| Crystal | Space group | Method | Bulk modulus B_0 [GPa] |
|---|---|---|---|
| Na4MnNiCl8 | #10 | PET-OMat-S (machine-learned potential) | 27 |
| BaGa3Sn2 | #164 | SevenNet-0 (machine-learned potential) | 32 |